First-principles data

* hexagonal AlN (P6_3mc), decohesion at a (10-10) layer of boron atoms substituting for aluminum, wurtzite phase, B areal density 1.62 nm⁻² (1 per 4 in-plane primitive cells), neutral supercell, cleavage plane between atomic layers separated by 1.79 Å, mixed Al/N termination on each side, B on the relaxed cleavage surface: r2SCAN (remark: may depend on the slab's thickness; may be a surface state) vacuum-referenced binding energy of the highest occupied state of the B-bearing face 5.99 eV
* cubic InAs (F-43m), magnesium on the indium site, q = -1, defect density 1×10²⁰ cm⁻³, RTA at 300 K, without phonon-carrier scattering: HSE06 (partly with r²SCAN force constants) + T-matrix and Boltzmann transport (remark: the same calculation in r2SCAN missed its lab check on dopants that give free carriers; the defect's scattering is probably a little low; the change in the bonds probably reaches beyond the atoms calculated) frequency below which phonons carry 50% of the heat 1.0 THz, Λph at 50% cumulative κph 420 nm
* monoclinic ZnGaInO4 (P2/m), nitrogen on the oxygen site, cation-ordered cell, O site with 2 Ga + 2 Zn neighbours and average bond length 1.99 Å, M = 2 μB at charge +3, M = 1 μB at charge +2: DD-r²SCAN + one-dimensional multiphonon theory with HSE06 coupling (remark: one charge is never the lowest (negative U); the spin is unsure; an unsure charge correction; the repulsion is overstated; such values missed their lab check badly, and real capture can be far faster) hole capture cross section by direct multiphonon emission at 300 K for the defect in charge state +2 8.2e-22 cm²
* hydroxylated m-HfO2(-111) with terminal and bridging OH coverages of 2.3 and 2.3 nm⁻², N atom (bonded to H, N and C; donating an H bond to O) of intact adsorbed benzotriazole, adsorbate coverage of 0.76 per nm²: PBEsol ΔSCF on r²SCAN+rVV10 geometries (remark: not checked against measurements) core-level N 1s binding-energy shift (relative to N bonded to H, C and N in gaseous benzotriazole) -1.09 eV
* gas-phase reaction BH2Br → BH + HBr: r²SCAN-D4//PBE0-D3(BJ) (remark: not checked against measurements; the program warned about an electronic state) 298 K reaction enthalpy 452.5 kJ/mol
* the gas-phase dissociative ionization e⁻ + TeH(SiH3) → TeH + SiH3⁺ + 2 e⁻: B2GP-PLYP-D3(BJ)//ωB97X-D3(BJ) (remark: not checked against measurements) thermochemical threshold at 0 K 10.64 eV
* isolated system of one neutral ruthenium atom and one neutral cadmium atom, lowest-energy state found, with respect to the isolated atoms: scalar-relativistic PBE0 (remark: not checked against measurements) pair interaction energy at an interatomic distance of 0.8 Å 580.7 eV, pair interaction energy at an interatomic distance of 0.9 Å 351.9 eV, pair interaction energy at an interatomic distance of 1 Å 222.6 eV, pair interaction energy at an interatomic distance of 1.1 Å 145.1 eV, pair interaction energy at an interatomic distance of 1.2 Å 95.62 eV, pair interaction energy at an interatomic distance of 1.3 Å 63.05 eV
* gaseous MoO2Cl(NEt2), name: chloro(diethylamido)dioxomolybdenum: PBE0-D3(BJ)//ωB97X-D3(BJ) (remark: not checked against measurements) vertical ionization energy 9.22 eV, VEA 0.65 eV, electron affinity (adiabatic) 1.61 eV, VDE of the anion 2.58 eV
* amorphous Al2O3 with 7.2 OH per nm², reaction [C6H6N]* + Mo(CO)6 → [C6H6N]Mo(CO)5* + CO at a full inhibitor layer of aniline (bound by aniline + OH* → C6H6N* + H2O; 4.5 per nm²), 1.11 nm² cell: r²SCAN+rVV10 (remark: not checked against measurements; from a constrained structure, not a true saddle; one patch of a glass that a learned potential made; the slab has a lower form) ΔE‡ relative to the separated reactants 5.73 eV, activation energy from the adsorbed state 6.08 eV
* diamond cubic Si (Fd-3m), substitutional tantalum, defect charge +1, Ta in a relaxed off-site position, scattering by free carriers excluded: PBEsol (partly with r²SCAN force constants) + T-matrix and Boltzmann transport (remark: the same calculation in r2SCAN missed its lab check on dopants that give free carriers; from a small supercell, whose images affect the defect strongly) phononic thermal conductivity at 300 K with 1 × 10¹⁷ defects per cubic centimeter 130 W m⁻¹ K⁻¹, phononic thermal conductivity at 300 K with 1 × 10¹⁸ defects per cubic centimeter 120 W m⁻¹ K⁻¹, phonon contribution to the thermal conductivity at 300 K with 1 × 10¹⁹ defects per cm³ 87.8 W m⁻¹ K⁻¹, kph (300 K, defect conc. 1e20 cm⁻³) 39.8 W m⁻¹ K⁻¹
* CH2CHCHCH2(ads) → CH2CHCCH2(ads) + H(ads) on the Ir(111) surface: optB88-vdW//rev-vdW-DF2 (remark: not checked against measurements) energy of reaction with all species adsorbed separately -0.25 eV
* AlCl3 adsorbed on low-cristobalite SiO2(101) with a surface NH2 density of 4.9 nm⁻², undissociated, 0.61 molecules/nm²: r²SCAN+rVV10 (remark: the surface is metastable, as it has a lower form) shortest Al-N bond length between adsorbate and surface 1.94 Å, largest change in Al–Cl bond distance upon adsorption 0.070 Å
* rhombohedral InSe, interstitial tantalum atom: r²SCAN+rVV10 shortest Ta–Se bond length, q = +3 2.66 Å, shortest Ta–Se bond length, q = +2 2.68 Å, shortest Ta–Se bond length, q = +1 2.63 Å, shortest Ta–Se bond length, q = -1 2.54 Å
* tin-doped GaAs (F-43m) with a dopant concentration of 6.9×10²⁰ atoms/cm³ (3.12% of the gallium replaced), non-SOC calculation, ordered array of neutral impurities, host at its undoped r2SCAN lattice constants: HSE06 on r²SCAN geometries (remark: this method missed its lab check; the sampled k-points may miss some valleys) Fermi level with the valence band maximum set to zero 1.950 eV, blue shift of the absorption edge 0.701 eV, conduction-electron optical mass m_opt 0.201 m0, ωp (unscreened) 2.17 eV
* sellaite (MgF2), interstitial carbon atom, each chemical potential set to the energy per atom of the pure element: rev-vdW-DF2 with HSE06 band edges (remark: a lower state may be missing; not checked against measurements) ΔHf (EF = E_VBM + Eg/2) 8.51 eV, most stable charge state with the Fermi level at midgap 0.00 e
* amorphous In-Ga-Zn-O (In:Ga:Zn = 1:1:4), O atom (bonded to 1 In and 3 Zn; 4.00 Å from the defect) at an O vacancy holding two H (charge +2; as one H on metal and a hydroxyl; the missing O was bonded to 2 Ga and 1 Zn; nearest metals Ga at 1.8 Å, Zn at 1.9 Å, Ga at 2.0 Å, Ga at 3.2 Å and Ga at 3.4 Å): r2SCAN (remark: such values missed their lab check; a learned potential made the glass) ¹⁷O quadrupole coupling constant (C_Q) 1.82 MHz, electric field gradient asymmetry parameter 0.81
* gas-phase reaction SiMe3(OMe) + H2O → SiMe2(OH)(OMe) + CH4: CCSD(T)//PBE0-D3(BJ) (remark: not checked against measurements; the barrier from the reactants' complex may be much higher) enthalpy of activation, ΔH‡, at T = 298 K for a single step, with separated reactants as the zero of enthalpy 186.5 kJ/mol
* cubic GaAs (F-43m), compressed along the [111] axis, cell otherwise free to relax: r2SCAN (remark: past the first instability in r2SCAN) transverse strain along [1-10] at 20% compressive strain 6.0 %, transverse strain along [1-10] at 22% compressive strain 7.0 %, transverse strain along [1-10] at 24% compressive strain 8.3 %
* interstitial H in amorphous In-Ga-Zn oxide (In:Ga:Zn = 1:2:1), charge +1, as a hydroxyl whose O is bonded to Ga at 2.03 Å, Zn at 2.04 Å, In at 2.16 Å, with the next O 1.81 Å from H: r2SCAN (remark: a learned potential made the glass; this method's wavenumbers just missed their lab check) harmonic vibrational frequency of the O-H stretch 3196 cm⁻¹, length of the O–H bond 0.994 Å, q_Bader(H) 0.64 e
* the reaction CH* → C* + H* on Al-terminated θ-CuAl2(001): rev-vdW-DF2 dTS(C-H), breaking bond 1.74 Å, TS imaginary mode frequency with a frozen slab (absolute value) 1182 cm⁻¹, Q_ads^TS (Bader, net) -2.62 e, ZPE difference between transition state and initial state -0.18 eV
* electron-impact dissociative attachment of IrOBr2 gas forming IrBr2 and O⁻: CCSD(T)//ωB97X-D3(BJ) (remark: not checked against measurements; some of this molecule's thresholds have a large triples correction) thermochemical threshold at 0 K 2.96 eV
* dissociation of adsorbed SiI into adsorbed I and adsorbed Si on the Si-terminated NbSi2(10-12) surface: rev-vdW-DF2 (remark: the saddle is mainly another motion than the bond's breaking) dTS(Si-I), breaking bond 2.62 Å, TS imaginary mode frequency with a frozen slab (absolute value) 27 cm⁻¹, Q_ads^TS (Bader, net) -0.39 e, ZPE difference between transition state and initial state -0.01 eV
* surface dissociation step CH3CHCH2* + * → CH2CHCH2* + H* on Co/Si-terminated CoSi(100): optB88-vdW//rev-vdW-DF2 (remark: not checked against measurements) energy of reaction with all species adsorbed separately 0.12 eV
* coherent, periodic (110) multilayer of perovskite-phase SrTiO3 and SrHfO3, 1/1 cation-layer period, stress-free, P21 symmetry: PBEsol (remark: not checked against measurements) calculated bandgap energy 2.87 eV